HSE06+D3(BJ) gives HgB2C8N8 in #164 a calculated bandgap energy of 6.5 eV.
DFT-LDA predicts that BiIn4Sb3 in #107 has an electronic DOS in a window of about ±0.4 eV centered on the Fermi energy of 0.346 states/eV per atom and an InBi–InSb mixing energy (P4/nmm endmembers as reference) of 2.405 meV/atom.
optB88-vdW gives HfZrSe2Te2 in P-3m1 (+1% biaxial strain in the (0001) plane, other dimensions held) an electronic DOS in a window of about ±0.2 eV centered on the Fermi energy of 0.265 states/eV per atom, an E(ε) − E(0) of 2.048 meV/atom and a ⟨σ_∥⟩ (tension positive) of 1.145 GPa.
DFT (PBEsol) predicts that RhNbGe in #216 has an atomic volume of 17 Å^3/atom.
r²SCAN+D3(BJ) gives AgNiC4N4 in #63 a ΔE_f of 0.5 eV/atom.
DFT (PBEsol) predicts that Bi6In3CaSr2 in #12 has a ΔE_f of -0.5 eV/atom.
hybrid DFT (HSE06) gives Zn4Hg2TeSSe4 in #5 a calculated density of 6.188 g cm⁻³, a mean distance to the closest neighbouring atom of 2.484 angstrom, a length of lattice vector a of 5.863 angstrom, a b-axis length of 17.77 angstrom, a unit cell dimension c of 5.862 angstrom and a conventional unit cell angle β of 90.19 degrees.
DFT (PBEsol) gives AuCd-type IrMo (-3% uniaxial strain along [001]) (remark: doubtful) an E(ε) − E(0) of 22.93 meV/atom.
LDA+SOC predicts that Pt2S3Te in P3m1 (+3% biaxial strain in the (0001) plane) has a calculated bandgap energy of 0.0 eV.
OFR2 predicts that GaIn2Sc3N6 in #156 has a ΔE_f of -1.1 eV/atom.
DFT (r2SCAN) gives Zr3CoAu5Al3 in Imm2 an electronic DOS in a window of about ±0.4 eV centered on the Fermi energy of 0.340 states/eV per atom.
DFT (r2SCAN) predicts that alpha-Al4SiC4 (+2.25% uniaxial strain along [11-20], other dimensions held) (remark: doubtful: a label or description may not fit the structure that was computed) has a maximum distance from Al to its first-shell neighbors of 2.180 angstrom.
hybrid DFT (HSE06) predicts that Y2BiO2 in I4/mmm has a wavenumber of the lowest-lying optical phonon at the Brillouin zone centre (negative if imaginary) of 58.33 cm-1.
DFT (PBEsol) gives TaVGe in Fmmm (on the lattice of TaNbGe) (remark: doubtful) a bulk resistivity at room temperature of 114 μΩ cm.
DFT (r2SCAN) gives Sc5YC4 in #12 a ΔE_f of -0.6 eV/atom.
LMBJ predicts that Sn3ZrO8 in #47 has a calculated bandgap energy of 3.5 eV.